GGA-PBEsol predicts that Ba₂CuO₂Cl (space group R-3m, rhombohedral) (uniaxial strain ε = +0.5% along [0001]) has a lowest Γ-point phonon frequency excluding acoustic modes (imaginary reported as negative) of 44.93 1/cm, a direction-averaged lattice contribution to the thermal conductivity at room temperature of 3.090 W m-1 K-1, a phonon thermal conductivity κ_ph in the plane normal to c at room temperature of 3.376 W m-1 K-1, a lattice thermal conductivity κ_L along c at room temperature of 2.518 W m-1 K-1 and a κ_l,avg (300 K, no isotope scattering) of 3.108 W m-1 K-1.
GGA-PBEsol gives WRuSi (space group F-43m, cubic) a lowest Γ-point phonon frequency excluding acoustic modes (imaginary reported as negative) of 213.1 1/cm.
GGA-PBE gives Si₂CSn (space group Fmm2, orthorhombic) a lowest Γ-point phonon frequency excluding acoustic modes (imaginary reported as negative) of 138.0 1/cm.
GGA-PBEsol gives Cs₂GeCl₆ (space group Fm-3m, cubic) a lowest Γ-point phonon frequency excluding acoustic modes (imaginary reported as negative) of 50.04 1/cm.
GGA-PBEsol predicts that ordered Sn₀.₅Ge₀.₂₅Si₀.₂₅ (space group P-4m2, tetragonal) has a lowest Γ-point phonon frequency excluding acoustic modes (imaginary reported as negative) of 55.32 1/cm.
PBE+D3(BJ) gives berndtite (SnS₂) (space group P-3m1, trigonal) ((0001) biaxial strain, ε = -0.5%) a lowest Γ-point phonon frequency excluding acoustic modes (imaginary reported as negative) of 203.6 1/cm.
GGA-PBEsol gives rock-salt CsF (space group Fm-3m) (-2% biaxial strain in the (001) plane) a lowest Γ-point phonon frequency excluding acoustic modes (imaginary reported as negative) of 100.5 1/cm.
LAK gives KScTe₂ (space group R-3m, rhombohedral) a lowest Γ-point phonon frequency excluding acoustic modes (imaginary reported as negative) of 91.06 1/cm.